{"compound": "tetragonal AuAg3", "space_group": "I4/mmm, No. 139", "method": "AM05", "remark": "doubtful", "near-Fermi-level density of states (DOS, window half-width ≈ 0.4 eV) [states/eV per atom]": 0.270}
{"compound": "orthorhombic Pt5NiAs", "space_group": "Pmmm, No. 47", "system": "substitutional Ge impurity at the As site, 1/4 substitution", "method": "HSE06 hybrid DFT", "near-Fermi-level density of states (DOS, window half-width ≈ 0.4 eV) [states/eV per atom]": 0.376, "total magnetization of the cell [Bohr magnetons]": 0.000, "largest local magnetic moment (spin contribution) [Bohr magnetons]": 1.641}
{"compound": "tetragonal CaPtGeSi2", "space_group": "I4mm, No. 107", "method": "r2SCAN+SOC", "near-Fermi-level density of states (DOS, window half-width ≈ 0.4 eV) [states/eV per atom]": 0.258}
{"compound": "hexagonal Hf5Si3", "space_group": "P6_3/mcm, No. 193", "system": "substitutional Ru impurity at the Si site, 1/12 substitution", "method": "r2SCAN meta-GGA", "near-Fermi-level density of states (DOS, window half-width ≈ 0.4 eV) [states/eV per atom]": 0.546}
{"compound": "trigonal LiZrMn2Se6", "space_group": "P-3m1, No. 164", "system": "neutral antisite Li on the Mn sublattice, supercell size: 30 atoms", "method": "r2SCAN+rVV10", "near-Fermi-level density of states (DOS, window half-width ≈ 0.4 eV) [states/eV per atom]": 0.315, "near-EF spin polarization [%]": 66.90, "total magnetization of the cell [Bohr magnetons]": 15.14, "largest local magnetic moment (spin contribution) [Bohr magnetons]": 3.772}
{"compound": "triclinic Ag8In2Sn", "space_group": "P-1, No. 2", "system": "neutral antisite Sn on the In sublattice, supercell size: 33 atoms", "method": "DFT (PBEsol)", "near-Fermi-level density of states (DOS, window half-width ≈ 0.4 eV) [states/eV per atom]": 0.281}
{"compound": "trigonal calcium digermanide", "space_group": "P-3m1, No. 164", "system": "neutral vacancy on the Ca sublattice (8-fold site), supercell size: 36 atoms", "method": "r2SCAN meta-GGA", "near-Fermi-level density of states (DOS, window half-width ≈ 0.4 eV) [states/eV per atom]": 0.145}
{"compound": "Ag8Sn", "space_group": "I4/mmm", "system": "Cu substituting for Ag (next to 10 Ag and 2 Sn), 1 in 24", "method": "r2SCAN meta-GGA", "near-Fermi-level density of states (DOS, window half-width ≈ 0.4 eV) [states/eV per atom]": 0.263}